Simulation summary

Calculations on ordered MgS₀.₅Se₀.₅(112̄0) (P3m1) (10.3 Å thick layer) with GGA-PBE yield a VBM depth below vacuum of 6.2 eV.
Calculations on zinc blende HgTe(110) (4.7 Å thick layer) with HSE yield a VBM depth below vacuum of 5.5 eV. Experiment gives HgTe (F-43m) an ionisation energy of 5.5 eV (photoelectric threshold).